dried amorphous SiO2, with strained, exposed Si and 1.4 free OH per nm², band of the O-H stretch of OH bonded to Si (2 modes per cell), 1.5 nm² cell by rev-vdW-DF2 (remark: not checked against measurements; one small patch, and a learned potential made the glass) => infrared intensity (per cell, field normal to the surface) 5.4 km/mol
Si (001) (2×1 phase, H-capped elsewhere), band of the scissor of BH2 bonded to Ge and Si (one mode per cell) at the reacting site after the step B2H6(g) → BH3* + BH3(g) (at the two atoms of one dimer (bare Si and bare Ge)), A_cell = 2.4 nm² by rev-vdW-DF2 (remark: not checked against measurements; the product may have lower forms) => infrared intensity (per cell, field normal to the surface) 17 km/mol